antipolar orthorhombic (Pbca) ZrO2 with Ge on 6.25% of the cation sites, stress-free, one quasi-random Zr30Ge2O64 cell
functional: HSE06 on r2SCAN+rVV10 geometries
remark: not checked against measurements
calculated Eg (counting any defect levels): 4.97 eV

amorphous SiO2 bearing 4.1 fluorine atoms per square nanometer, O atom (in C3H6O; bonded to C, and to Si of the surface) of reacted acetone (inserted into a surface Si-O bond), adsorbed at a surface density of 0.69 × 10¹⁴ per cm²
functional: r2SCAN ΔSCF on r2SCAN+rVV10 geometries
remark: its lab check passed, but had no case like this; one small patch, and a learned potential made the glass; the surface is metastable, as it has a lower form; other products may be lower
O 1s XPS peak position on a binding-energy scale zeroed at the adsorbate-free surface's vacuum level and calibrated with one measured line: 538.25 eV
XPS chemical shift of O 1s from the substrate component: -0.55 eV
O 1s BE shift from the substrate line (initial-state part only): -0.30 eV
O 1s final-state shift vs. the substrate line: -0.25 eV

bare C54-phase TiSi2(001), HfCl4 adsorbed on a full inhibitor layer of aniline (bound by aniline → C6H6N* + H*; 4.5 per nm²), at a gas pressure of 10 Pa, in a 1.57 nm² simulation cell
functional: transition-state theory on rev-vdW-DF2//r2SCAN+rVV10
remark: not checked against measurements; the slab has a lower form; with estimated vibrations
base-10 logarithm of the equilibrium fractional coverage of the intact adsorbate at 250 °C, without reactions: -11.7

the reaction AlH(CH3)2Cl* → AlH(CH3)2* + Cl* on Al-terminated θ-CuAl2(001)
functional: rev-vdW-DF2
transition-state Al–Cl bond length for the bond being broken: 4.25 Å
TS imaginary mode frequency with a frozen slab (absolute value): 53 cm-1
Bader charge on the adsorbate in the transition state (net): -1.16 e
ΔE_ZPE‡ for the forward reaction: -0.01 eV

Mn at the Σ13 (510)[001] symmetric tilt grain boundary in fcc Cu, substituting for Cu, 3.07 solute atoms per nm²
functional: PBEsol + Landauer transport
remark: the same calculation in r2SCAN missed its lab check on pure metals' clean boundaries; what a magnetic solute adds depends strongly on the functional; may not be converged
specific resistance, ↑ spin channel only: 0.253 fΩ m²
spin-down resistance-area product: 0.432 fΩ m²

clean TiN(100), reaction Ru(tmm)(CO)3 → Ru(tmm)(CO)2* + CO* (Ru(tmm)(CO)3 = tricarbonyl(trimethylenemethane)ruthenium) at a full inhibitor layer of hexafluoroacetylacetone (enol) (bound by Hhfac → C5HO2F6* + ½ H2; 2.8 per nm²), less one molecule per cell,, simulation cell cross-section 1.78 nm²
functional: optB88-vdW//r2SCAN+rVV10
remark: not checked against measurements; its electronic state is in doubt; the inhibitors move aside, over an unknown barrier
apparent barrier (transition state vs. separated reactants): 0.67 eV
reaction barrier from the adsorbed state: 1.47 eV
transition-state destabilization by the inhibitor (positive if raised), inhibited minus uninhibited surface at their respective best sites: 1.24 eV
reaction energy from the separated reactants to the adsorbed products: 0.35 eV

gas-phase reaction BCl2(NHEt) → BCl2(NH2) + C2H4
functional: CCSD(T)//PBE0-D3(BJ)
remark: not checked against measurements
Δ‡H at 298 K (one step): 348.9 kJ mol⁻¹

a-InGaZnO4 obtained at a quenching rate of 270 K ps⁻¹, O atom (bonded to 1 In and 2 Ga; 3.56 Å from the defect) at interstitial H (charge -1; as H on metal; nearest metals In at 1.8 Å, In at 2.8 Å, Zn at 3.1 Å, Ga at 3.1 Å and Zn at 3.3 Å)
functional: r2SCAN
remark: such values missed their lab check; a learned potential made the glass; usually not the lowest form at this charge
electric quadrupole coupling constant C_Q of the O-17 nucleus: 4.95 MHz
EFG tensor asymmetry: 0.65